According to r2SCAN, AgAu2Bi2 (P4/mbm) has a plasma frequency of 5.58 eV, a rms Fermi velocity of 8.49 ×10⁵ m/s, a resistivity times mean free path of 14.1 ×10⁻¹⁶ Ω m², a lowest plasma frequency of 5.29 eV, a highest plasma frequency of 6.12 eV and a resistivity times mean free path along best axis of 11.9 ×10⁻¹⁶ Ω m².
According to r2SCAN, Cr4P3 (Cmcm) has an electrons per atom (filled shells, Cr 3d) of 5.1, a band centre from the Fermi level (filled shells, Cr 3d) of -2.41 eV, an electrons per atom (filled shells, P 3p) of 3.8 and a band centre from the Fermi level (filled shells, P 3p) of -4.30 eV.